Computed values

compound	system	method	remark	result
α-cristobalite SiO2(101) with 4.9 single silanols per nm²	reaction Ge-O-H* + SiCl4 → Ge-O-SiCl3* + HCl (next cycle's ligand exchange; following O-H* + GeCl4 → O-GeCl3* + HCl and then O-GeCl3* + H2O → O-GeCl2(OH)* + HCl and then O-GeCl2(OH)* + H2O → O-GeCl(OH)2* + HCl and then O-GeCl(OH)2* + H2O → O-Ge(OH)3* + HCl; the grafted Ge is bonded to one O of the surface), 1.63 nm² cell	transition-state theory on rev-vdW-DF2//r2SCAN+rVV10	r2SCAN+rVV10 missed its lab check on barriers; a lower path may exist	log10 of the barrier-crossing rate in s⁻¹ per vacant site from the gas phase at 100 °C and 1 Torr -4.2; log10 of the barrier-crossing rate in s⁻¹ per vacant site from the gas phase at 200 °C and 1 Torr -3.1; log10 of the barrier-crossing rate in s⁻¹ per vacant site from the gas phase at 300 °C and 1 Torr -2.3; log10 of the barrier-crossing rate in s⁻¹ per vacant site from the gas phase at 400 °C and 1 Torr -1.7; log10 of the rate constant (s⁻¹) for reaction from the adsorbed state at 100 °C 1.8; log10 of the rate constant (s⁻¹) for reaction from the adsorbed state at 200 °C 3.9
Ge(111) surface with F termination	reaction H(g) + F* → HF(g) (abstraction by a radical) at a surface Ge atom, lateral cell area of 1.25 nm²	transition-state theory on RPBE//r2SCAN+rVV10	r2SCAN+rVV10 missed its lab check on barriers	log10 r (r in s⁻¹ per free site), from the gas phase at 1 Torr and 300 °C 3.6; log10 r (r in s⁻¹ per free site), from the gas phase at 1 Torr and 400 °C 4.0; log10 r (r in s⁻¹ per free site), from the gas phase at 1 Torr and 500 °C 4.3
hydrogen-passivated silicon (001) surface with 2×1 periodicity	reaction SiCl4(g) + H* → SiCl3* + HCl(g) (exchange with a surface group; the two bonds swap partners) at a surface Si atom, lateral cell area of 2.36 nm²	transition-state theory on rev-vdW-DF2//r2SCAN+rVV10	not checked against measurements; another reaction may be faster	log10 r (r in s⁻¹ per free site), from the gas phase at 1 Torr and 400 °C -9.5; log10 r (r in s⁻¹ per free site), from the gas phase at 1 Torr and 600 °C -6.6; log10 r (r in s⁻¹ per free site), from the gas phase at 1 Torr and 800 °C -4.8; log10 r (r in s⁻¹ per free site), from the gas phase at 1 Torr and 1000 °C -3.5; log10 of the rate constant in s⁻¹ from the adsorbed state at 400 °C -0.6; log10 of the rate constant in s⁻¹ from the adsorbed state at 600 °C 2.6